According to PBEsol, Co2NiPd (P4/nmm) has a second-order elastic constant C11 of 401.6 GPa, a second-order elastic constant C12 of 95.58 GPa, a second-order elastic constant C13 of 182.4 GPa, a second-order elastic constant C33 of 298.2 GPa, a second-order elastic constant C44 of 138.9 GPa and a Poisson's ratio from the Hill-averaged bulk and shear moduli of 0.298.

According to PET-OMAD-S (machine-learned potential), AgBiSiSe₄ (No. 82) (cell parameters taken from AgInSiSe₄) has a second-order elastic constant C11 of 61.53 GPa, a second-order elastic constant C12 of 50.97 GPa, a second-order elastic constant C13 of 35.03 GPa, a second-order elastic constant C33 of 37.11 GPa and a second-order elastic constant C44 of -8.19 GPa.

According to MACE-MPA-0 (machine-learned potential), BaPdO₃ (No. 194) (remark: doubtful: the cell is unstable against strain in DFT) has a second-order elastic constant C11 of 121.7 GPa, a second-order elastic constant C12 of 51.60 GPa, a second-order elastic constant C13 of 21.66 GPa, a second-order elastic constant C33 of 131.0 GPa and a second-order elastic constant C44 of -18.93 GPa.

At the PBEsol level, TaLi₅Zn₄ (No. 123) shows a second-order elastic constant C11 of 104.7 GPa, a second-order elastic constant C12 of 32.33 GPa, a second-order elastic constant C13 of 38.66 GPa, a second-order elastic constant C33 of 46.82 GPa and a second-order elastic constant C44 of 36.77 GPa.

At the BLYP level, Y₃O₄Br (No. 123) (remark: doubtful: the cell is unstable against strain in DFT) shows a second-order elastic constant C11 of 161.7 GPa, a second-order elastic constant C12 of 55.09 GPa, a second-order elastic constant C13 of 12.21 GPa, a second-order elastic constant C33 of 69.90 GPa and a second-order elastic constant C44 of -13.87 GPa.

At the PBEsol level, MnNi₇ (No. 229) (remark: doubtful: the cell is unstable against strain in DFT) shows a second-order elastic constant C11 of 159.1 GPa, a second-order elastic constant C12 of 229.2 GPa and a second-order elastic constant C44 of 163.4 GPa.

According to MACE-MPA-0 (machine-learned potential), PdIrSi₂ (No. 99) has a second-order elastic constant C11 of 165.1 GPa, a second-order elastic constant C12 of 181.7 GPa, a second-order elastic constant C13 of 128.6 GPa, a second-order elastic constant C33 of 296.5 GPa and a second-order elastic constant C44 of 74.34 GPa.

According to PBEsol, NbPdAg (No. 107) (remark: doubtful: the cell is unstable against strain in DFT) has a second-order elastic constant C11 of 180.3 GPa, a second-order elastic constant C12 of 229.3 GPa, a second-order elastic constant C13 of 148.6 GPa, a second-order elastic constant C33 of 283.3 GPa and a second-order elastic constant C44 of 88.01 GPa.

At the PBEsol level, Zr2CoPtCu2Ga2 (P-4m2) (remark: doubtful: the cell is unstable against strain in DFT) shows a second-order elastic constant C11 of 183.0 GPa, a second-order elastic constant C12 of 154.3 GPa, a second-order elastic constant C13 of 158.8 GPa, a second-order elastic constant C33 of 182.0 GPa and a second-order elastic constant C44 of -15.47 GPa.

At the PET-MAD-S 1.6 (machine-learned potential) level, Zn₃PdGa₂Al₃ (No. 189) (remark: doubtful: the cell is unstable against strain in DFT) shows a second-order elastic constant C11 of 106.2 GPa, a second-order elastic constant C12 of 107.1 GPa, a second-order elastic constant C13 of 70.35 GPa, a second-order elastic constant C33 of 84.82 GPa and a second-order elastic constant C44 of -11.45 GPa.

At the PET-OMat-S (machine-learned potential) level, BaCo₂Pb₂ (No. 139) shows a second-order elastic constant C11 of 79.89 GPa, a second-order elastic constant C12 of 22.11 GPa, a second-order elastic constant C13 of 40.56 GPa, a second-order elastic constant C33 of 66.34 GPa and a second-order elastic constant C44 of -38.56 GPa.

According to SevenNet-0 (machine-learned potential), CaCu₆As₂ (No. 123) has a second-order elastic constant C11 of 113.4 GPa, a second-order elastic constant C12 of 17.08 GPa, a second-order elastic constant C13 of 61.77 GPa, a second-order elastic constant C33 of 78.45 GPa and a second-order elastic constant C44 of -3.31 GPa.

At the PBEsol level, Co₂Pd₂Cu (No. 107) shows a second-order elastic constant C11 of 328.1 GPa, a second-order elastic constant C12 of 112.0 GPa, a second-order elastic constant C13 of 178.6 GPa, a second-order elastic constant C33 of 247.7 GPa, a second-order elastic constant C44 of 113.9 GPa and a Poisson's ratio from the Hill-averaged bulk and shear moduli of 0.330.

At the PET-OMat-S (machine-learned potential) level, In₆Al₂O (No. 225) shows a second-order elastic constant C11 of 36.13 GPa, a second-order elastic constant C12 of 42.78 GPa and a second-order elastic constant C44 of -15.09 GPa.

At the SevenNet-l3i5 (machine-learned potential) level, GaSnBi₂ (No. 225) shows a second-order elastic constant C11 of 31.17 GPa, a second-order elastic constant C12 of 40.72 GPa and a second-order elastic constant C44 of -2.01 GPa.

At the r2SCAN level, Ti₅Pt₄Al (No. 123) (remark: doubtful: the cell is unstable against strain in DFT) shows a second-order elastic constant C11 of 176.6 GPa, a second-order elastic constant C12 of 217.9 GPa, a second-order elastic constant C13 of 134.6 GPa, a second-order elastic constant C33 of 297.5 GPa and a second-order elastic constant C44 of 63.16 GPa.